Simulation summary

| formula | method | energy of formation [eV/atom] |
|---|---|---|
| h-ScRuSi | DFT (r2SCAN) | -0.97 |